amorphous Ga-Zn oxide (Ga:Zn = 5:1), Ga atom (bonded to 4 O; 3.99 Å from the defect) at an O vacancy (charge +2; the missing O was bonded to 3 Ga; nearest metals Ga at 1.9 Å, Ga at 2.2 Å, Ga at 2.3 Å, Ga at 3.0 Å and Ga at 3.5 Å) by LAK on r²SCAN geometries (remark: such values missed their lab check; a learned potential made the glass) -> ⁷¹Ga quadrupolar coupling constant C_Q -15.6 MHz
TaN (space group P-6m2), Na migration by the vacancy mechanism, on Ta's site, paired with a vacancy of Ta by PBEsol on r²SCAN geometries (remark: not checked against measurements; a structure wasn't relaxed in its final electronic state; activation energies built on it missed their lab check) -> migration barrier within the (001) plane 3.05 eV, upper bound on the migration barrier for three-dimensional diffusion 4.47 eV, highest saddle-point energy for solute jumps, relative to the most stable solute–vacancy pair 0.75 eV
Te_S + V_S pair on opposite faces of a free-standing 2H-WS2 monolayer by rev-vdW-DF2 (remark: not checked against measurements) -> binding energy (positive means attraction) for neutral pair from neutral constituents -0.10 eV
one Cs atom on free-standing graphene with a divacancy whose 4 rim atoms are replaced by N and O in turn by rev-vdW-DF2 on r²SCAN+rVV10 geometries (remark: not checked against measurements) -> through-sheet diffusion barrier from where the atom lands 6.10 eV
F/a-SiO2 at 4.1 F atoms nm⁻², C atom (bonded to 3 H and C) of intact adsorbed BuNH2, surface concentration Γ = 0.69 nm⁻² by r²SCAN ΔSCF on r²SCAN+rVV10 geometries (remark: its lab check passed, but had no case like this; one small patch, and a learned potential made the glass; the surface is metastable, as it has a lower form) -> BE(C 1s) relative to E_vac of the surface prior to adsorption (single-line experimental calibration) 290.78 eV
ZB gallium arsenide, C(i) center, charge +1, C2v symmetry, local vibrational mode: the 2nd highest of 2 by r²SCAN -> harmonic frequency 746 cm-1, ω_harm (64-site cell, 1 k-point) 761 cm-1, vibrational frequency in the harmonic approximation with the defect's C labelled as ¹³C rather than ¹²C 720 cm-1
SiHCl3 on Si-terminated C54 TiSi2(111) with 13.2 preadsorbed F atoms per nm², in-plane cell area 1.36 nm² by rev-vdW-DF2 (remark: the surface itself rearranges; the layer rearranges into a lower form than its reference; the search may have missed a lower arrangement of the layer; may include a further rebuilding of the surface; the layer is metastable) -> maximum Cl-Si bond length within the adsorbate 2.05 Å, adsorbate Si–H bond length 1.48 Å
hydrogen-terminated 4H-SiC(0001) with a single Si–H bond on every outermost Si atom, F atom (bonded to Si of the surface; accepting an H bond from F) of reacted F2 (split into F (on Si) and HF (with H from the slab, with no bond to the surface)), surface concentration Γ = 1.02 nm⁻² by r²SCAN ΔSCF on r²SCAN+rVV10 geometries (remark: not checked against measurements; other products may be lower) -> F 1s BE shift (reference: F attached to F in F2 vapor) -5.32 eV, initial-state part of the F 1s XPS chemical shift relative to fluorine bonded to one neighboring fluorine in F2 vapor -2.52 eV, final-state contribution ΔE_final to the F 1s BE shift from F bonded to a neighboring F in gaseous F2 -2.80 eV
GaN (space group P63mc), interstitial Na at the threading mixed (a+c) dislocation, Burgers vector 1/3⟨11-23⟩, line along [0001], glide plane (1-100), lowest core structure found, one defect per 10.4 Å of line by HSE06 on r²SCAN geometries (remark: the same calculation in r2SCAN missed its lab check in Si; the core shifts or is rebuilt, so it depends on the defects' spacing; may not be converged with the cell's size) -> Eb to the dislocation (q = +1, Eb > 0 attractive) 3.05 eV
single Ga adatom on monolayer MoS2 by transition-state theory on PBEsol with r²SCAN+rVV10's prefactor (remark: the same calculation in r2SCAN+rVV10 missed its lab check on barriers) -> hopping rate per path in the easiest direction at 25 °C 1.2e+10 s⁻¹, hopping rate per path in the easiest direction at 100 °C 4.2e+10 s⁻¹, hopping rate per path in the easiest direction at 250 °C 1.7e+11 s⁻¹
Si0.5Ge0.5(100) p(2×2) buckled-dimer surface with 13.1 O atoms nm⁻² adsorbed on the initially clean surface, surface area of 1.23 nm² per cell by r²SCAN+rVV10 (remark: a rebuilt layer, which a real surface needn't reach; one random arrangement of the alloy) -> back-bond scission count per cell 20
hafnon (hafnium silicate), Si(Hf) center, μ_tot(q = +1) = 1 μB, μ_tot(q = 0) = 0 μB by r²SCAN (remark: the same atoms are lower as another defect; such energies were too low in their lab check) -> Eem for electron capture at q = +1 (vertical, if radiative) 5.24 eV, optical ionization energy (vertical) for hole detrapping from charge +1 0.75 eV